Te4O4SeS3 [Cm, no. 8] by MACE-MPA-0+D3(BJ) (machine-learned potential) -> K0 32 GPa
PdIrO4 [Cmmm, no. 65] by HSE06 -> atomic volume 11 Å3/atom
NbTiC2 [R-3m, no. 166] by HSE06 -> theoretical energy band gap 0.0 eV
Ga4PN3 [R3m, no. 160] by HSE06 -> theoretical energy band gap 0.0 eV
Y2SiSe [I41/amd, no. 141] by MACE-MPA-0 (machine-learned potential) -> modulus of rigidity (Hill average) 44.16 GPa, VRH-averaged elastic modulus E 108.5 GPa, elastic stiffness constant C11 174.4 GPa, elastic stiffness constant C12 17.99 GPa, elastic stiffness constant C13 18.08 GPa, elastic stiffness constant C33 145.2 GPa
Mg7Se2Te5 [R3m], +3.6% shear strain between [11-20] and [0001] by HSE06 -> theoretical energy band gap 2.7 eV
InAl3PSb3 [R3m] by r²SCAN+rVV10 -> atomic volume 28 Å3/atom
CoCaLiH6 [F-43m, no. 216] by PET-OMat-S+D3(BJ) (machine-learned potential) -> formation energy per atom -0.5 eV atom⁻¹